First-principles data

We ran LDA on ZrCuSn (P63mc) (+1.5% biaxial strain in the (0001) plane) and found that its lowest optical phonon at the zone centre (negative if imaginary) is 95.62 cm⁻¹.